DFT results

Within rev-vdW-DF2, N in place of one Ti atom in the top plane of the Si/Ti-terminated C54-TiSi2(131) surface (c > b > a cell setting, N does not stay on the site when relaxed) (remark: metastable, as the impurity lies lower away from the site) is found to have a N z-coordinate relative to the top atoms of the clean slab (positive towards vacuum) of -0.55 Å, a Δr(N) relative to the lattice site of 1.32 Å, a minimum N–Si interatomic distance of 1.72 Å, a QTAIM charge of N of -1.96 e and a Δr$_{max}$ (host atoms) of 0.17 Å.
the N_Ru defect 4.2 Å beneath the Al/Ru-terminated (110) surface of RuAl (optimized geometry has N off its nominal site) was studied in rev-vdW-DF2, where its N z-coordinate relative to the top atoms of the clean slab (positive towards vacuum) equals -3.11 Å, its Δr(N) relative to the lattice site equals 2.15 Å, its minimum N–Al interatomic distance equals 1.83 Å, its minimum N–Ru interatomic distance equals 2.05 Å, its QTAIM charge of N equals -1.60 e and its Δr$_{max}$ (host atoms) equals 0.42 Å.
the activated complex for nitrogen diffusion into the (111) face of iridium (the most weakly bound atom of an adsorbed layer of 5.2 N atoms/nm² (3 per cell), with the others left on the surface, between its most stable site up to 2.15 Å deep and that 2.15 to 4.3 Å deep) was studied in rev-vdW-DF2, where its N z-coordinate relative to the top atoms of the clean slab (positive towards vacuum) equals -1.90 Å, its minimum N–Ir interatomic distance equals 1.83 Å, its distance between N and its nearest N neighbour in the adsorbed layer equals 3.53 Å and its QTAIM charge of N equals -0.77 e.
Within rev-vdW-DF2, an interstitial N atom beneath the θ-CuAl$_2$(001) surface with Al termination (N coverage 9.6 atoms/nm² (7 per cell), most weakly bound atom at its most stable site 2.15–4.3 Å below the surface, the rest staying adsorbed) (remark: the layer reconstructs the surface, and other reconstructions may be lower; a whole plane shifted sideways, so it may depend on the slab's size; metastable, as a structure with another adatom moved lies lower) is found to have a N z-coordinate relative to the top atoms of the clean slab (positive towards vacuum) of -3.59 Å, a minimum N–Al interatomic distance of 1.87 Å, a distance between N and its nearest N neighbour in the adsorbed layer of 4.83 Å and a QTAIM charge of N of -2.39 e.
atomic N on the Si-terminated tetragonal MoSi2(112) surface (N adlayer at 4.8 at./nm² (4 at./cell), energetically preferred site of the most weakly held atom, rest of the layer still on the surface) was studied in rev-vdW-DF2, where its N z-coordinate relative to the top atoms of the clean slab (positive towards vacuum) equals 0.74 Å, its minimum N–Si interatomic distance equals 1.77 Å, its distance between N and its nearest N neighbour in the adsorbed layer equals 2.99 Å and its QTAIM charge of N equals -2.16 e.
N substituting for one Nb atom at a depth of 3.3 Å in Si-terminated NbSi$_2$(10$\bar{1}$2) (optimized geometry has N off its nominal site) was studied in rev-vdW-DF2, where its N z-coordinate relative to the top atoms of the clean slab (positive towards vacuum) equals -2.52 Å, its Δr(N) relative to the lattice site equals 1.41 Å, its minimum N–Si interatomic distance equals 1.81 Å, its QTAIM charge of N equals -2.11 e and its Δr$_{max}$ (host atoms) equals 0.81 Å.
Within rev-vdW-DF2, N substituting for one Cu atom at a depth of 3.7 Å in Cu(110) (optimized geometry has N off its nominal site) is found to have a N z-coordinate relative to the top atoms of the clean slab (positive towards vacuum) of -4.88 Å, a Δr(N) relative to the lattice site of 1.65 Å, a minimum N–Cu interatomic distance of 1.90 Å, a QTAIM charge of N of -1.03 e and a Δr$_{max}$ (host atoms) of 0.15 Å.
a single N-for-Si substitution in the top atomic layer of the Si-terminated (112) facet of tetragonal-phase WSi$_2$ (optimized geometry has N off its nominal site) was studied in rev-vdW-DF2, where its N z-coordinate relative to the top atoms of the clean slab (positive towards vacuum) equals -0.13 Å, its Δr(N) relative to the lattice site equals 2.14 Å, its minimum N–Si interatomic distance equals 1.85 Å, its minimum N–W interatomic distance equals 1.96 Å, its QTAIM charge of N equals -1.75 e and its Δr$_{max}$ (host atoms) equals 0.48 Å.